First-principles data

Task: estimate the GLLB-SC result for lithium niobate-type zinc metagermanate (biaxially strained by -1% in the (10-10) plane).
Answer: calculated band gap 3.06 eV

Experiment gives SbNi3 (Pmmn) a formation enthalpy of -75.3 kJ/mol (δ).
Q: What does DFT (PBEsol) give for SbNi$_{3}$ (Pmmn)?
A: The E$_{f}$ is -0.20 eV per atom.

Q: What does PBE+D3 give for ZnCaCs$_{2}$Br$_{6}$ (Fm-3m) (remark: doubtful: it includes the strain energy of another functional's geometry)?
A: The E$_{f}$ is -1.90 eV per atom.

Task: estimate the DFT (PBE) result for ZnHgTe$_{2}$ (P3m1) (+1% [0001] uniaxial strain).
Answer: calculated band gap 0.00 eV